Simulation summary

Au2InScSe3S (P1) by DFT (PBEsol) => polycrystalline shear modulus in the Voigt-Reuss-Hill approximation 13.31 GPa, isotropic Young's modulus in the Voigt–Reuss–Hill (VRH) scheme 35.68 GPa, VRH Poisson's ratio 0.340, longitudinal wave velocity of the polycrystalline aggregate 2.741 km/s, polycrystalline transverse sound velocity 1.350 km/s
Sn5Si7 (P3m1) by DFT (PBEsol) => polycrystalline shear modulus in the Voigt-Reuss-Hill approximation 33.14 GPa, isotropic Young's modulus in the Voigt–Reuss–Hill (VRH) scheme 84.51 GPa, C11 106.8 GPa, C12 43.68 GPa, C13 33.30 GPa, C33 130.1 GPa
Zn2Hg4Se5Te (P3m1) by PET-OMAD-S (machine-learned potential) => polycrystalline shear modulus in the Voigt-Reuss-Hill approximation 14.90 GPa, isotropic Young's modulus in the Voigt–Reuss–Hill (VRH) scheme 40.67 GPa, C11 65.78 GPa, C12 41.03 GPa, C13 37.22 GPa, C33 92.50 GPa
NaCuAl2Se4 (I-4) by DFT (PBEsol) => polycrystalline shear modulus in the Voigt-Reuss-Hill approximation 15.23 GPa, isotropic Young's modulus in the Voigt–Reuss–Hill (VRH) scheme 41.74 GPa, C11 71.98 GPa, C12 44.61 GPa, C13 47.11 GPa
SrZn2AlSi (Imm2) by PET-OMat-S (machine-learned potential) => polycrystalline shear modulus in the Voigt-Reuss-Hill approximation 41.94 GPa, isotropic Young's modulus in the Voigt–Reuss–Hill (VRH) scheme 101.2 GPa, VRH Poisson's ratio 0.206, longitudinal wave velocity of the polycrystalline aggregate 5.000 km/s, polycrystalline transverse sound velocity 3.041 km/s, Debye temperature Θ_D from the average sound velocity 368.3 K
LiFeCl4 (I-4) by PET-OMat-S (machine-learned potential) (remark: doubtful: it relaxed to a cell whose proportions differ from the given one's by over 8%) => polycrystalline shear modulus in the Voigt-Reuss-Hill approximation 3.13 GPa, isotropic Young's modulus in the Voigt–Reuss–Hill (VRH) scheme 7.35 GPa, C11 7.28 GPa, C12 -0.39 GPa, C13 3.51 GPa, C33 8.69 GPa
ordered Cd0.5Mg0.5S0.75Se0.25 (R3m) by PET-OMat-S+D3(BJ) (machine-learned potential) => polycrystalline shear modulus in the Voigt-Reuss-Hill approximation 16.35 GPa, isotropic Young's modulus in the Voigt–Reuss–Hill (VRH) scheme 44.68 GPa, C11 83.14 GPa, C12 44.60 GPa, C13 39.46 GPa, C33 88.11 GPa
Zr2PtS4Se2 (P3m1) by MACE-MPA-0+D3(BJ) (machine-learned potential) => polycrystalline shear modulus in the Voigt-Reuss-Hill approximation 24.11 GPa, isotropic Young's modulus in the Voigt–Reuss–Hill (VRH) scheme 60.29 GPa, C11 137.1 GPa, C12 35.67 GPa, C13 14.86 GPa, C33 36.38 GPa
Al2NP (R3m) by DFT (PBEsol) => polycrystalline shear modulus in the Voigt-Reuss-Hill approximation 53.03 GPa, isotropic Young's modulus in the Voigt–Reuss–Hill (VRH) scheme 137.4 GPa, C11 177.7 GPa, C12 62.94 GPa, C13 69.44 GPa, C33 271.0 GPa
Na4Zn (I4/mmm) by r2SCAN meta-GGA => polycrystalline shear modulus in the Voigt-Reuss-Hill approximation 3.54 GPa, isotropic Young's modulus in the Voigt–Reuss–Hill (VRH) scheme 9.52 GPa, C11 12.45 GPa, C12 8.96 GPa, C13 9.41 GPa, C33 11.52 GPa
Cs2Rb2TlBr5 (C2) by MACE-MPA-0 (machine-learned potential) => polycrystalline shear modulus in the Voigt-Reuss-Hill approximation 5.79 GPa, isotropic Young's modulus in the Voigt–Reuss–Hill (VRH) scheme 14.81 GPa, max. Γ phonon freq. (computed cell) 90.09 1/cm, mixing energy relative to Cs4TlBr5 and Rb4TlBr5 in the I4 structure 4.297 meV/atom, VRH Poisson's ratio 0.279, longitudinal wave velocity of the polycrystalline aggregate 2.219 km/s
Ti3Nb2Au (P4/mmm) by PET-MAD-S 1.6 (machine-learned potential) => polycrystalline shear modulus in the Voigt-Reuss-Hill approximation 28.14 GPa, isotropic Young's modulus in the Voigt–Reuss–Hill (VRH) scheme 78.56 GPa, C11 150.8 GPa, C12 133.2 GPa, C13 105.2 GPa, C33 150.3 GPa